Simulation summary

Calculations on Sn in +4% strained Si(001) in the presence of Br (Δμ = −0.7 eV) with r2SCAN meta-GGA yield an excess surface free energy per unit area of 0.991 J/m², a Δμ at which the surface clears of -1.12 eV, a surface stress (mean) of 0.125 N/m and a distance to the nearest phase transition of 0.37 eV.